{"compound": "PbMgSSe", "space_group": "P3m1", "method": "GGA-PBE", "formation energy [eV per atom]": -0.9}
{"compound": "gallium(III) phosphide", "space_group": "R-3m", "method": "r2SCAN meta-GGA", "remark": "doubtful: it includes the strain energy of another functional's geometry", "formation energy [eV per atom]": -0.3, "measured": "GaP (sphalerite, F-43m): formation enthalpy = -24.4 kcal/mol (298 K, dissociation pressure)"}